Relaxed structures from a DFT study of these cases:
- N on Si's site with added H near the interface of SiO2 on Si(001) (model 2)
- N on Si's site near the interface of SiO2 on Si(001) (model 2)

They can include metastable forms and reference structures, such as a clean host or a free molecule. Learned potentials proposed many of the starting structures, and made any amorphous part.

A periodic cell (H7NO84Si166, charge -2), relaxed in r2SCAN:
258
Lattice="12.1738 0 0 0 12.1738 0 0.0833 -0.0539 29.9199" pbc="T T T"
H 12.066 8.158 0.051
Si 9.032 6.931 0.229
Si 7.014 10.741 0.56
Si 4.086 5.239 0.674
O 7.826 7.934 0.664
Si 0.914 0.41 0.838
O 8.545 5.553 0.924
H 3.494 1.234 1.09
Si 10.045 3.012 1.103
O 3.839 6.79 1.062
Si 11.128 7.741 1.109
O 2.022 11.415 1.137
Si 4.883 1.749 1.222
Si 0.006 4.092 1.234
Si 10.894 11.641 1.269
O 2.963 9.096 1.87
Si 7.296 8.834 1.962
Si 6.119 0.046 2.231
Si 8.71 4.583 2.248
Si 1.117 2.328 2.317
Si 4.715 3.749 2.374
Si 3.519 7.651 2.421
Si 9.898 1.151 2.488
Si 12.035 6.062 2.478
Si 10.966 9.651 2.473
Si 2.488 10.557 2.458
Si 6.716 4.259 3.543
Si 5.565 8.001 3.512
Si 7.907 0.655 3.646
Si 9.005 9.18 3.634
Si 4.321 11.494 3.628
Si 2.943 2.994 3.696
Si 1.78 6.676 3.718
Si 10.243 5.458 3.825
Si 0.612 10.218 3.837
Si 11.621 1.809 3.892
Si 6.096 6.118 4.888
Si 3.655 1.157 4.993
Si 7.275 2.466 4.999
Si 4.914 9.709 5.025
Si 8.47 10.987 5.03
Si 2.372 4.834 5.06
Si 9.629 7.345 5.057
Si 10.935 3.656 5.169
Si 1.197 8.431 5.185
Si 0.024 12.1 5.152
Si 4.268 5.477 6.32
Si 1.871 0.559 6.44
Si 5.46 1.812 6.382
Si 9.077 3.026 6.437
Si 7.828 6.693 6.398
Si 3.079 9.097 6.423
Si 6.681 10.357 6.42
Si 10.309 11.531 6.434
Si 0.59 4.266 6.495
Si 11.483 7.881 6.461
Si 4.852 3.655 7.735
Si 6.063 -0.01 7.784
Si 9.691 1.192 7.783
Si 1.219 2.397 7.785
Si 8.468 4.869 7.77
Si 12.13 6.085 7.837
Si 3.654 7.266 7.76
Si 7.259 8.521 7.771
Si 10.924 9.72 7.81
Si 2.462 10.919 7.805
Si 11.544 1.775 9.12
Si 3.042 3.03 9.132
Si 6.657 4.248 9.142
Si 1.821 6.709 9.145
Si 5.443 7.915 9.139
Si 9.083 9.107 9.138
Si 0.609 10.323 9.142
Si 7.876 0.588 9.154
Si 10.288 5.459 9.152
Si 4.266 11.543 9.187
Si 3.643 1.209 10.528
Si 7.218 2.4 10.516
Si 10.892 3.596 10.458
Si 2.426 4.865 10.477
Si 6.082 6.105 10.48
Si 9.716 7.307 10.512
Si 1.224 8.525 10.544
Si 8.495 10.934 10.502
Si 12.165 12.136 10.514
Si 4.833 9.701 10.56
Si 9.076 2.96 11.827
Si 0.558 4.232 11.767
Si 4.269 5.492 11.83
Si 1.831 0.547 11.884
Si 7.887 6.736 11.865
Si 11.547 7.928 11.874
Si 6.67 10.372 11.871
Si 10.341 11.485 11.864
Si 5.399 1.854 11.966
Si 3.013 9.097 11.985
Si 1.203 2.429 13.115
Si 8.448 4.825 13.106
Si 12.133 6.05 13.128
Si 9.674 1.109 13.19
Si 7.357 8.61 13.244
Si 5.995 -0.023 13.277
Si 4.801 3.756 13.312
Si 3.663 7.217 13.294
Si 11.001 9.72 13.315
Si 2.423 10.942 13.359
Si 11.563 1.745 14.415
Si 10.265 5.403 14.421
Si 1.797 6.373 14.545
Si 7.847 0.514 14.593
Si 2.815 3.333 14.568
Si 6.719 4.325 14.608
Si 5.543 7.967 14.561
Si 9.181 9.171 14.7
Si 0.637 10.272 14.771
Si 4.215 11.62 14.76
N 1.938 4.735 15.33
Si 10.924 3.559 15.724
Si 9.559 7.128 15.849
Si 3.579 1.479 15.941
Si 7.375 2.431 15.853
H 4.035 5.607 15.864
Si 6.543 6.303 15.928
Si 12.162 0.105 15.998
Si 1.258 8.256 16.001
Si 4.866 9.659 16.107
Si 8.513 10.992 16.142
O 8.059 6.718 16.514
Si 0.743 4.388 16.582
Si 4.527 6.22 17.129
Si 11.62 7.194 17.131
Si 10.108 0.303 17.212
Si 5.529 2.018 17.194
Si 9.334 2.602 17.159
Si 1.796 0.884 17.346
O 0.247 5.77 17.32
Si 3.3 8.278 17.315
Si 6.775 9.979 17.518
O 5.406 3.374 18.1
H 2.25 11.935 18.205
O 5.858 0.849 18.277
Si 1.535 3.041 18.323
O 9.106 3.398 18.61
Si 4.337 4.455 18.648
O 11.32 7.611 18.681
O 10.319 10.049 18.838
O 2.937 3.671 18.899
O 3.045 8.545 18.934
Si 6.011 11.592 18.991
Si 10.612 11.587 19.281
Si 7.273 8.463 19.382
O 0.456 3.203 19.549
O 6.318 7.13 19.533
O 8.845 8.013 19.543
Si 10.357 8.589 19.509
O 4.57 11.216 19.646
O 12.155 11.73 19.814
O 4.871 4.966 20.094
Si 8.948 3.184 20.204
O 7.052 11.704 20.236
O 8.03 1.894 20.488
Si 2.97 8.319 20.532
H 6.944 9.258 20.587
O 9.673 11.974 20.559
Si 5.42 6.37 20.667
O 2.424 0.031 20.784
O 10.39 2.884 20.859
O 11.077 8.803 20.939
Si 8.208 0.364 20.973
Si 11.99 2.909 20.996
O 8.273 4.446 20.975
O 4.132 7.293 21.035
O 1.482 7.84 20.957
Si 3.697 11.221 20.993
Si 0.838 0.03 21.109
O 3.193 9.722 21.293
O 0.37 1.502 21.553
Si 0.063 7.992 21.724
O 6.347 5.966 21.942
O 11.626 6.511 21.883
O 0.174 4.004 22.117
O 4.601 11.674 22.247
Si 7.371 4.752 22.298
O 0.639 11.2 22.338
H 8.068 0.246 22.427
O 6.614 3.38 22.735
Si 12.005 5.347 22.921
O 0.218 8.765 23.145
O 8.269 5.194 23.578
Si 0.072 10.327 23.552
O 4.974 1.567 23.733
O 1.143 5.826 23.714
Si 4.62 -0.001 23.777
O 10.707 10.777 23.787
O 10.835 5.232 24.011
Si 6.12 2.631 24.086
O 3.164 11.931 24.434
Si 9.437 4.762 24.622
O 9.547 3.15 24.746
O 5.725 11.406 24.654
O 7.324 1.839 24.839
O 8.21 10.621 24.766
O 5.604 6.35 24.949
O 6.316 8.877 24.947
O 0.957 10.587 24.889
O 3.233 5.224 24.987
Si 9.725 11.088 25.034
O 5.487 3.745 25.055
Si 1.65 5.415 25.18
O 9.653 0.525 25.262
Si 6.736 10.381 25.363
Si 8.822 1.901 25.467
Si 4.737 5.092 25.488
Si 2.394 11.014 25.514
O 0.974 3.984 25.585
Si 6.042 7.597 25.879
O 3.289 9.717 25.885
O 9.203 5.451 26.072
O 1.288 6.623 26.201
O 10.31 10.158 26.214
O 2.923 2.515 26.538
O 7.377 7.239 26.713
O 0.464 1.564 26.807
Si 1.376 2.929 26.761
O 4.843 7.908 26.916
O 2.176 11.787 26.913
O 8.749 2.229 27.039
O 6.689 10.516 26.99
O 4.716 5.147 27.102
H 3.614 2.623 27.201
Si 8.269 6.014 27.278
Si 3.726 9.005 27.287
O 12.024 8.508 27.49
Si 1.092 7.432 27.598
Si 11.127 9.877 27.573
Si 0.902 0.246 27.683
O 7.283 4.805 27.74
O 12.008 11.217 27.82
O 2.427 8.299 27.935
O 5.418 2.907 28.076
O 1.117 3.713 28.13
O 5.526 0.293 28.245
Si 5.75 4.5 28.152
O 4.423 10.061 28.305
Si 5.849 10.864 28.372
O 9.255 0.145 28.498
O 9.13 6.577 28.529
Si 8.864 1.716 28.557
O 0.909 6.281 28.734
O 10.002 9.794 28.754
Si 5.852 1.668 29.054
O 1.246 0.756 29.179
O 7.444 1.839 29.311
Si 1.291 4.785 29.311
O 9.881 2.639 29.4
O 5.467 5.128 29.601
Si 9.379 11.09 29.6
O 2.869 4.72 29.732

A periodic cell (H7NO84Si166, charge -1, net moment 1 μB), relaxed in r2SCAN:
258
Lattice="12.1738 0 0 0 12.1738 0 0.0833 -0.0539 29.9199" pbc="T T T"
H 12.083 8.167 0.062
Si 9.04 6.935 0.223
Si 7.015 10.74 0.557
Si 4.089 5.24 0.671
O 7.828 7.929 0.668
Si 0.914 0.409 0.836
O 8.564 5.558 0.929
H 3.499 1.228 1.108
Si 10.046 3.009 1.107
O 3.837 6.789 1.065
Si 11.134 7.746 1.108
O 2.022 11.417 1.147
Si 4.886 1.749 1.226
Si 0.009 4.093 1.234
Si 10.892 11.641 1.274
O 2.959 9.095 1.883
Si 7.296 8.834 1.957
Si 6.123 0.045 2.228
Si 8.711 4.584 2.247
Si 1.115 2.329 2.318
Si 4.716 3.75 2.375
Si 3.517 7.647 2.422
Si 9.899 1.149 2.495
Si 12.034 6.063 2.479
Si 10.967 9.65 2.478
Si 2.488 10.558 2.464
Si 6.715 4.26 3.546
Si 5.563 7.998 3.514
Si 7.907 0.654 3.649
Si 9.005 9.181 3.636
Si 4.326 11.492 3.629
Si 2.941 2.998 3.695
Si 1.776 6.675 3.719
Si 10.246 5.456 3.831
Si 0.611 10.22 3.842
Si 11.623 1.808 3.895
Si 6.098 6.119 4.895
Si 3.654 1.157 4.993
Si 7.276 2.466 5.005
Si 4.915 9.708 5.029
Si 8.468 10.986 5.034
Si 2.369 4.834 5.062
Si 9.621 7.345 5.059
Si 10.939 3.654 5.173
Si 1.198 8.43 5.186
Si 0.022 12.101 5.155
Si 4.267 5.475 6.321
Si 1.871 0.558 6.441
Si 5.458 1.811 6.381
Si 9.079 3.026 6.44
Si 7.825 6.695 6.406
Si 3.08 9.095 6.423
Si 6.68 10.355 6.423
Si 10.305 11.533 6.435
Si 0.591 4.267 6.498
Si 11.48 7.882 6.455
Si 4.853 3.653 7.733
Si 6.06 -0.011 7.784
Si 9.689 1.191 7.788
Si 1.22 2.396 7.786
Si 8.466 4.868 7.772
Si 12.124 6.086 7.836
Si 3.654 7.265 7.76
Si 7.256 8.521 7.778
Si 10.92 9.719 7.809
Si 2.464 10.918 7.805
Si 11.546 1.774 9.123
Si 3.042 3.03 9.132
Si 6.656 4.247 9.142
Si 1.817 6.708 9.142
Si 5.44 7.915 9.144
Si 9.083 9.106 9.142
Si 0.608 10.322 9.14
Si 7.871 0.589 9.158
Si 10.285 5.46 9.154
Si 4.264 11.543 9.189
Si 3.642 1.208 10.528
Si 7.215 2.403 10.521
Si 10.89 3.596 10.457
Si 2.423 4.865 10.475
Si 6.08 6.104 10.482
Si 9.712 7.305 10.514
Si 1.221 8.524 10.541
Si 8.492 10.933 10.504
Si 12.166 12.133 10.514
Si 4.829 9.702 10.564
Si 9.074 2.96 11.828
Si 0.555 4.232 11.764
Si 4.265 5.492 11.829
Si 1.831 0.546 11.883
Si 7.884 6.734 11.866
Si 11.545 7.925 11.872
Si 6.667 10.37 11.873
Si 10.341 11.485 11.864
Si 5.396 1.854 11.969
Si 3.009 9.097 11.985
Si 1.198 2.428 13.111
Si 8.446 4.824 13.108
Si 12.132 6.047 13.129
Si 9.673 1.109 13.191
Si 7.352 8.608 13.246
Si 5.995 -0.024 13.276
Si 4.797 3.757 13.312
Si 3.662 7.216 13.293
Si 10.997 9.719 13.316
Si 2.42 10.941 13.363
Si 11.562 1.744 14.415
Si 10.264 5.402 14.421
Si 1.797 6.371 14.545
Si 7.846 0.512 14.591
Si 2.809 3.33 14.565
Si 6.716 4.323 14.608
Si 5.538 7.968 14.562
Si 9.175 9.17 14.701
Si 0.631 10.272 14.772
Si 4.216 11.618 14.76
N 1.936 4.732 15.324
Si 10.921 3.557 15.722
Si 9.555 7.128 15.848
Si 3.577 1.476 15.94
Si 7.375 2.429 15.852
H 4.041 5.61 15.854
Si 6.537 6.301 15.93
Si 12.159 0.105 15.998
Si 1.253 8.253 16
Si 4.86 9.657 16.111
Si 8.508 10.99 16.143
O 8.056 6.714 16.506
Si 0.743 4.384 16.581
Si 4.52 6.217 17.128
Si 11.617 7.193 17.132
Si 10.106 0.297 17.213
Si 5.527 2.016 17.193
Si 9.333 2.6 17.16
Si 1.794 0.879 17.346
O 0.245 5.77 17.308
Si 3.293 8.277 17.319
Si 6.77 9.978 17.521
O 5.407 3.378 18.086
H 2.242 11.921 18.195
O 5.852 0.847 18.271
Si 1.532 3.037 18.324
O 9.108 3.397 18.606
Si 4.336 4.451 18.647
O 11.314 7.605 18.679
O 10.319 10.044 18.832
O 2.938 3.662 18.89
O 3.041 8.541 18.934
Si 6.005 11.593 18.994
Si 10.61 11.579 19.285
Si 7.268 8.456 19.384
O 0.451 3.198 19.545
O 6.311 7.126 19.53
O 8.84 8.011 19.536
Si 10.353 8.585 19.509
O 4.565 11.214 19.642
O 12.153 11.73 19.81
O 4.868 4.961 20.09
Si 8.947 3.184 20.203
O 7.049 11.703 20.233
O 8.031 1.89 20.475
Si 2.966 8.315 20.535
H 6.94 9.257 20.584
O 9.667 11.966 20.557
Si 5.416 6.365 20.669
O 2.42 0.027 20.778
O 10.389 2.884 20.856
O 11.072 8.799 20.938
Si 8.204 0.363 20.973
Si 11.989 2.908 20.997
O 8.268 4.443 20.971
O 4.127 7.286 21.032
O 1.476 7.841 20.954
Si 3.694 11.219 20.994
Si 0.835 0.027 21.11
O 3.193 9.718 21.292
O 0.367 1.5 21.55
Si 12.232 7.991 21.727
O 6.345 5.962 21.941
O 11.623 6.509 21.886
O 0.178 4.005 22.111
O 4.599 11.674 22.245
Si 7.372 4.75 22.299
O 0.634 11.196 22.336
H 8.064 0.25 22.427
O 6.617 3.377 22.738
Si 12.007 5.345 22.921
O 0.213 8.765 23.146
O 8.274 5.195 23.574
Si 0.07 10.327 23.554
O 4.974 1.566 23.732
O 1.145 5.822 23.715
Si 4.619 -0.001 23.776
O 10.706 10.78 23.792
O 10.84 5.223 24.013
Si 6.12 2.628 24.087
O 3.163 11.93 24.434
Si 9.438 4.761 24.621
O 5.723 11.405 24.654
O 7.321 1.835 24.844
O 9.543 3.149 24.752
O 8.21 10.622 24.772
O 0.956 10.586 24.89
O 3.233 5.224 24.996
O 5.607 6.348 24.951
O 6.316 8.876 24.951
Si 9.724 11.089 25.039
O 5.486 3.743 25.057
Si 1.649 5.411 25.181
O 9.652 0.525 25.272
Si 6.734 10.382 25.363
Si 8.818 1.901 25.471
Si 4.738 5.091 25.489
Si 2.394 11.013 25.513
O 0.974 3.98 25.588
Si 6.042 7.596 25.88
O 3.29 9.717 25.887
O 9.205 5.454 26.07
O 1.282 6.617 26.204
O 10.31 10.16 26.221
O 2.919 2.505 26.549
O 7.376 7.24 26.72
O 0.459 1.562 26.814
Si 1.373 2.925 26.763
O 4.843 7.906 26.919
O 2.174 11.785 26.914
O 8.742 2.23 27.046
O 6.685 10.519 26.992
O 4.723 5.147 27.105
H 3.611 2.627 27.208
Si 8.273 6.016 27.276
Si 3.724 9.001 27.286
O 12.021 8.503 27.498
Si 1.091 7.429 27.598
Si 11.128 9.874 27.576
Si 0.902 0.243 27.684
O 7.292 4.806 27.75
O 12.01 11.213 27.835
O 2.425 8.296 27.936
O 5.426 2.908 28.084
O 1.114 3.708 28.135
Si 5.758 4.502 28.153
O 5.518 0.29 28.257
O 4.419 10.056 28.312
Si 5.841 10.861 28.369
O 9.263 0.147 28.505
O 9.136 6.58 28.528
Si 8.862 1.716 28.56
O 0.912 6.281 28.742
O 10.004 9.791 28.761
Si 5.853 1.667 29.055
O 1.248 0.754 29.182
O 7.445 1.825 29.324
Si 1.294 4.785 29.309
O 9.874 2.641 29.41
O 5.471 5.128 29.605
Si 9.381 11.089 29.598
O 2.87 4.712 29.741

A periodic cell (H7NO84Si166, charge -1, net moment 1 μB), relaxed in r2SCAN:
258
Lattice="12.1738 0 0 0 12.1738 0 0.0833 -0.0539 29.9199" pbc="T T T"
H 12.101 8.177 0.064
Si 9.052 6.94 0.215
Si 7.021 10.742 0.554
Si 4.096 5.244 0.671
O 7.835 7.925 0.667
Si 0.922 0.409 0.832
O 8.588 5.565 0.934
H 3.512 1.225 1.124
Si 10.051 3.007 1.109
O 3.848 6.793 1.065
Si 11.146 7.751 1.103
Si 4.898 1.751 1.23
Si 0.014 4.095 1.233
O 2.031 11.42 1.151
Si 10.898 11.641 1.274
O 2.966 9.097 1.89
Si 7.304 8.833 1.951
Si 6.134 0.046 2.227
Si 8.721 4.588 2.247
Si 1.122 2.332 2.315
Si 4.725 3.753 2.376
Si 3.524 7.648 2.423
Si 9.909 1.147 2.498
Si 12.042 6.067 2.477
Si 10.978 9.651 2.479
Si 2.497 10.561 2.466
Si 6.723 4.265 3.549
Si 5.57 7.998 3.516
Si 9.016 9.181 3.634
Si 4.338 11.491 3.631
Si 7.916 0.656 3.652
Si 2.947 3.003 3.696
Si 1.783 6.677 3.72
Si 10.26 5.457 3.835
Si 0.621 10.222 3.844
Si 11.636 1.808 3.894
Si 6.109 6.123 4.905
Si 3.664 1.158 4.995
Si 7.288 2.468 5.01
Si 4.926 9.71 5.035
Si 8.477 10.986 5.034
Si 2.378 4.837 5.066
Si 9.625 7.346 5.063
Si 10.958 3.653 5.174
Si 1.21 8.432 5.186
Si 0.033 12.103 5.155
Si 4.276 5.476 6.326
Si 1.883 0.559 6.444
Si 5.469 1.817 6.381
Si 9.096 3.029 6.438
Si 7.832 6.702 6.413
Si 3.091 9.094 6.428
Si 6.692 10.358 6.427
Si 10.315 11.53 6.429
Si 0.604 4.269 6.504
Si 11.49 7.885 6.453
Si 4.864 3.654 7.737
Si 6.07 -0.005 7.781
Si 9.704 1.186 7.781
Si 1.236 2.398 7.792
Si 8.476 4.872 7.767
Si 12.134 6.089 7.839
Si 3.668 7.269 7.766
Si 7.27 8.528 7.786
Si 10.932 9.721 7.811
Si 2.478 10.919 7.81
Si 11.558 1.767 9.12
Si 3.052 3.04 9.143
Si 6.674 4.25 9.141
Si 5.455 7.92 9.149
Si 7.886 0.593 9.152
Si 10.29 5.464 9.151
Si 1.829 6.705 9.15
Si 9.1 9.109 9.15
Si 0.621 10.321 9.15
Si 4.275 11.553 9.19
Si 10.894 3.593 10.437
Si 3.652 1.213 10.538
Si 7.231 2.401 10.517
Si 2.436 4.87 10.496
Si 6.098 6.107 10.478
Si 9.732 7.307 10.521
Si 8.507 10.939 10.506
Si 12.184 12.136 10.524
Si 1.239 8.524 10.552
Si 4.843 9.715 10.563
Si 0.541 4.231 11.749
Si 9.09 2.961 11.822
Si 4.297 5.498 11.832
Si 1.842 0.559 11.903
Si 7.902 6.734 11.865
Si 11.562 7.921 11.888
Si 6.684 10.372 11.873
Si 10.354 11.489 11.871
Si 5.425 1.843 11.963
Si 3.032 9.119 11.987
Si 1.187 2.448 13.116
Si 8.474 4.824 13.104
Si 12.13 6.028 13.137
Si 9.686 1.115 13.197
Si 7.371 8.611 13.241
Si 4.85 3.743 13.291
Si 3.701 7.244 13.28
Si 11.004 9.719 13.325
Si 6.001 12.142 13.281
H 2.445 4.876 13.374
Si 2.426 10.948 13.378
Si 11.572 1.745 14.427
Si 10.27 5.409 14.436
Si 2.785 3.529 14.463
Si 1.887 6.216 14.453
Si 7.855 0.516 14.588
Si 6.742 4.309 14.584
Si 5.551 7.99 14.552
Si 9.178 9.162 14.712
Si 0.635 10.254 14.783
Si 4.216 11.643 14.776
N 2.032 4.777 15.561
Si 10.958 3.571 15.732
Si 3.565 1.538 15.88
Si 7.387 2.432 15.853
Si 6.473 6.279 15.881
Si 9.515 7.113 15.873
Si 1.237 8.184 15.918
Si 12.174 0.101 16
Si 4.849 9.65 16.108
Si 8.508 10.992 16.143
O 7.998 6.689 16.488
Si 0.75 4.403 16.691
Si 4.443 6.202 17.07
Si 11.606 7.203 17.133
Si 10.117 0.299 17.21
Si 5.509 2.016 17.163
Si 9.351 2.608 17.155
Si 1.83 0.875 17.325
Si 3.239 8.252 17.269
O 0.176 5.765 17.404
Si 6.758 9.984 17.518
O 5.398 3.388 18.046
H 2.252 11.907 18.176
O 5.873 0.866 18.255
Si 1.524 2.996 18.371
O 9.132 3.396 18.61
Si 4.309 4.444 18.603
O 11.342 7.705 18.661
O 2.937 3.631 18.909
O 2.996 8.507 18.893
O 10.232 10.08 18.896
Si 6.003 11.614 18.982
Si 10.585 11.61 19.305
Si 7.275 8.456 19.37
O 6.309 7.139 19.528
O 8.84 7.975 19.503
Si 10.332 8.602 19.516
O 0.472 3.104 19.621
O 4.554 11.259 19.628
O 12.134 11.728 19.823
O 4.861 4.969 20.039
Si 8.941 3.197 20.204
O 7.045 11.717 20.226
O 7.997 1.922 20.474
Si 2.944 8.31 20.497
Si 5.396 6.366 20.637
H 6.983 9.265 20.574
O 9.661 12.039 20.578
O 2.398 0.04 20.794
O 10.369 2.889 20.888
Si 8.18 0.398 20.973
O 8.262 4.462 20.965
O 4.103 7.283 21.005
O 1.458 7.853 20.952
O 11.036 8.778 20.959
Si 3.679 11.229 20.974
Si 0.814 0.002 21.131
Si 11.967 2.859 21.056
O 3.188 9.721 21.237
O 0.301 1.442 21.636
Si 12.213 7.969 21.722
O 6.309 5.951 21.924
O 11.633 6.472 21.86
O 0.169 3.96 22.164
O 4.582 11.661 22.24
Si 7.353 4.757 22.285
O 0.646 11.124 22.324
H 8.025 0.284 22.427
O 6.613 3.377 22.735
Si 12 5.329 22.923
O 0.179 8.718 23.162
O 8.251 5.205 23.567
Si 12.236 10.287 23.553
O 4.97 1.558 23.725
O 1.134 5.818 23.719
Si 4.61 -0.008 23.765
O 10.708 10.772 23.794
O 10.823 5.24 24.011
Si 6.113 2.625 24.079
O 3.155 11.924 24.432
Si 9.42 4.77 24.606
O 5.714 11.4 24.649
O 9.528 3.157 24.741
O 7.312 1.835 24.848
O 8.206 10.624 24.775
O 0.954 10.555 24.889
O 3.227 5.223 25.001
O 5.605 6.346 24.956
O 6.314 8.875 24.958
Si 9.722 11.092 25.033
O 5.476 3.737 25.053
Si 1.643 5.411 25.181
O 9.649 0.529 25.263
Si 6.729 10.383 25.359
Si 8.813 1.904 25.461
Si 4.734 5.088 25.485
Si 2.388 11.001 25.505
O 0.969 3.981 25.598
Si 6.037 7.594 25.884
O 3.294 9.713 25.889
O 9.192 5.456 26.063
O 1.28 6.617 26.207
O 10.305 10.17 26.226
O 2.914 2.485 26.551
O 7.367 7.241 26.731
O 0.454 1.561 26.82
Si 1.373 2.921 26.764
O 4.838 7.901 26.925
O 2.165 11.774 26.906
O 8.749 2.232 27.041
O 6.68 10.524 26.992
O 4.721 5.141 27.104
H 3.615 2.639 27.193
Si 8.27 6.015 27.272
Si 3.722 8.998 27.287
O 12.016 8.502 27.501
Si 1.088 7.43 27.597
Si 11.126 9.876 27.574
Si 0.902 0.238 27.681
O 7.294 4.803 27.755
O 12.007 11.212 27.846
O 2.42 8.297 27.94
O 5.424 2.906 28.086
O 1.127 3.703 28.141
Si 5.759 4.501 28.149
O 5.51 0.287 28.269
O 4.418 10.05 28.318
Si 5.837 10.859 28.367
O 9.273 0.152 28.507
O 9.14 6.577 28.524
Si 8.865 1.72 28.553
O 0.912 6.281 28.744
O 10.003 9.79 28.765
Si 5.855 1.667 29.055
O 1.257 0.749 29.18
O 7.447 1.82 29.318
Si 1.298 4.786 29.308
O 9.868 2.647 29.414
O 5.475 5.127 29.603
Si 9.386 11.091 29.595
O 2.872 4.715 29.753
